First-principles data

## Ni$_{5}$Ga$_{2}$Al [I4/mmm]
r2SCAN results
interband contribution to ε$_{2}$ at 3 eV: 7.4
interband contribution to ε$_{2}$ at 5 eV: 12

## tantalum triselenide (TaSe$_{3}$) [Pmmn]
r²SCAN+rVV10 results
interband contribution to ε$_{2}$ at 0.5 eV: 7.6
interband contribution to ε$_{2}$ at 0.75 eV: 5.1
interband contribution to ε$_{2}$ at 1 eV: 9.7
interband contribution to ε$_{2}$ at 1.25 eV: 9.7
interband contribution to ε$_{2}$ at 1.5 eV: 7.1
interband contribution to ε$_{2}$ at 2 eV: 9.4